Within Stillinger-Weber (force field), ordered ZnS0.5Te0.5 (No. 160) (+2.25% uniaxial strain along [0001]) is found to have a lowest zone-centre optic mode frequency (negative when imaginary) of 84.56 1/cm.
2H-carborundum (No. 186) (-1% uniaxial strain along [0001]) was studied in Tersoff (force field), where its lowest zone-centre optic mode frequency (negative when imaginary) equals 341.5 1/cm.
Within Vashishta (force field), zinc-blende InP (F-43m) (-2% uniaxial strain along [111]) is found to have a lowest zone-centre optic mode frequency (negative when imaginary) of 324.6 1/cm.
ordered In0.5Ga0.5Bi (No. 115) was studied in PET-MAD-S 1.6 (machine-learned potential), where its lowest zone-centre optic mode frequency (negative when imaginary) equals 37.55 1/cm.
Ba3 Bi2 O6 (No. 139) was studied in MACE-MPA-0 (machine-learned potential), where its lowest zone-centre optic mode frequency (negative when imaginary) equals 34.06 1/cm.
Within PBE+D3(BJ), ordered In0.5Ga0.5Se (No. 186) (-1% biaxial strain in the (0001) plane) is found to have a lowest zone-centre optic mode frequency (negative when imaginary) of 18.08 1/cm.
ordered Cd0.5Zn0.5Ga2O4 (No. 216) was studied in SevenNet-l3i5 (machine-learned potential), where its lowest zone-centre optic mode frequency (negative when imaginary) equals 113.2 1/cm.
Within GGA-PBE, Ga1 O3 Sc1 (No. 155) is found to have a lowest zone-centre optic mode frequency (negative when imaginary) of 158.6 1/cm, an average electronic part of the relative permittivity of 4.662, a direction-averaged n(0) of 2.159 and a ne − no of -0.074.
Al3 N4 Y1 (No. 156) was studied in GGA-PBE, where its lowest zone-centre optic mode frequency (negative when imaginary) equals 77.55 1/cm and its average electronic part of the relative permittivity equals 5.682.
Within GGA-PBE, ordered Ge0.25Si0.75 (No. 156) (+2% biaxial strain in the (10-10) plane, other dimensions held) is found to have a lowest zone-centre optic mode frequency (negative when imaginary) of 92.08 1/cm.
Al3 Rh1 Ru4 Ti2 (No. 99) was studied in PET-OMat-S (machine-learned potential), where its lowest zone-centre optic mode frequency (negative when imaginary) equals 70.76 1/cm.
Within MACE-MPA-0 (machine-learned potential), Se8 Ta3 (No. 148) is found to have a lowest zone-centre optic mode frequency (negative when imaginary) of -58.82 1/cm.
Within GGA-PBEsol, an atomically thin sheet of Se1 Te1 W1 (+1% biaxial strain in its plane) is found to have a lowest zone-centre optic mode frequency (negative when imaginary) of 139.3 1/cm.
N8 Si3 Ti3 (No. 174) was studied in PET-OMat-S (machine-learned potential), where its lowest zone-centre optic mode frequency (negative when imaginary) equals 126.0 1/cm.
Within GGA-PBEsol, thorium dodecaboride (ThB12) (No. 225) (at 5 GPa) is found to have a lowest zone-centre optic mode frequency (negative when imaginary) of 260.2 1/cm.
Within r²SCAN, an atomically thin sheet of Bi2 Ge1 Te4 (+2% biaxial strain in its plane) is found to have a lowest zone-centre optic mode frequency (negative when imaginary) of -42.28 1/cm.